{"compound": "CuGa2AsSe2", "space_group": "I-4m2", "system": "vanadium-for-Cu substitution, in the growth limit that most favours this defect", "method": "r²SCAN with HSE06 band edges", "remark": "further charges may be stable", "formation energy with Fermi level in mid gap [eV]": 1.12}